interstitial H near the interface of nitrided SiO2 on the polar faces of 4H-SiC, 1.5 Å into the amorphous SiO2 from interface 1, the Si face, (0001), of 4H-SiC against nitrided SiO2, bonded to 1 C at charge +2, bonded to 1 C at charge -1
functional: r2SCAN meta-GGA
remark: one site in one model; includes a wider rearrangement of the stack; not converged with the cell's size; the same calculation in HSE06 missed its lab check
thermodynamic transition level ε(+1/0) relative to the 4H-SiC valence band maximum: 1.10 eV